{"compound": "oxygen interstitial close to the amorphous HfO₂/amorphous InGaZn₄O₇ interface", "system": "site in a-HfO₂ at 0.1 Å from interface no. 2, bound to 1 O in the +2 state and to 2 Hf plus 1 In in the -2 state", "method": "r2SCAN", "remark": "one site in one model; the glass itself may hold the carrier; the defect moves or rebonds away from this site; not converged with the cell's size; the same calculation in HSE06 missed its lab check", "E(0/-2) − E_V, with E_V of amorphous InGaZn₄O₇ [eV]": 0.74}
{"compound": "gallium interstitial close to the amorphous Al₂O₃/amorphous InGaZn₄O₇ interface", "system": "4.7 Å into the amorphous Al2O3 from interface 1, bonded to 5 O at charge +3, bonded to 1 Al + 2 O at charge +1", "method": "r2SCAN", "remark": "one site in one model; one charge is only metastable; not converged with the cell's size; the same calculation in HSE06 missed its lab check", "E(+3/+2) − E_V, with E_V of amorphous InGaZn₄O₇ [eV]": 2.53, "E(+3/+1) − E_V, with E_V of amorphous InGaZn₄O₇ [eV]": 1.92}